DFT results

Within DFT-PBEsol, Mn2Pd4SiGe (No. 38) (1 + 1 superlattice) is found to have a density of 9.134 g/cm³, a mean distance to the nearest neighbour of 2.498 Å, a lattice constant a of 7.178 Å, a lattice constant b of 3.180 Å, a lattice constant c of 10.13 Å and a mean distance from Ge to its 11 nearest neighbours of 2.694 Å.

InGaP2 (P3m1) (1 + 1 superlattice) was studied in DFT (LDA), where its bulk modulus equals 80 GPa.